InGaZnO4 in P2/m, W on In's site next to interstitial O, with its cations ordered, in its lowest form at each charge
functional: HSE06
remark: not checked against measurements
algebraically smallest eigenvalue of P_ij, the elastic dipole tensor, in the +1 charge state with E_F at the valence-band edge (positive if the crystal expands): -0.3 eV
middle of the three eigenvalues of the elastic dipole P, charge state q = +1, Fermi level pinned at the VBM, P > 0 for expansion: 9.0 eV
P_1 in the +1 charge state for E_F = E_v (elastic dipole principal values ordered P_1 ≥ P_2 ≥ P_3, positive for dilatation of the crystal): 17.8 eV

amorphous SiO2 with 4.1 OH per nm², band of the antisymmetric deformation of CH3 bonded to C (2 modes per cell) at the reacting site after the step O-H* + Si(nPr)(OMe)3 → O-Si(nPr)(OMe)2* + MeOH, 1.5 nm² cell
functional: r²SCAN+rVV10
remark: such values missed their lab check in r2SCAN+rVV10; one small patch, and a learned potential made the glass; the product may have lower forms
ω_harm (lowest mode of the band): 1489 cm⁻¹
highest harmonic normal-mode frequency within the band: 1493 cm⁻¹